Calculated properties

We ran LDA on r2SCAN+rVV10 geometries on a substrate-free ZrO2 film 6 cation layers thick, cut parallel to the (101) plane of the tetragonal P42/nmc crystal (planes indexed in a 3.6 Å × 3.6 Å × 5.2 Å cell, no surface passivation, 2 substitutional Nd (Zr site, top cation layer) and 1 vacant O site per 45 Å² cell) (remark: the same calculation in r2SCAN+rVV10 missed its lab check; the doped film is only metastable with the dopants in the middle; includes a rearrangement of a face with the dopants in the middle) and found that its segregation energy from the film center, negative if favorable is -0.793 eV per Nd.
When a free-standing (001) slab of monoclinic (P21/c) Hf0.5Zr0.5O2 with 6 cation layers (layer-ordered Hf/Zr, (2×1) surface cell, no adsorbates, 2 Nd on Hf sites with 1 O vacancy per 53 Å² cell, dopants one cation layer below the surface on the face with the lower pre-doping vacuum level) is calculated with LDA on r2SCAN+rVV10 geometries (remark: the same calculation in r2SCAN+rVV10 missed its lab check; the doped film is only metastable; includes a move of the O vacancy to the surface), the segregation energy from the film center, negative if favorable is 0.039 eV per Nd.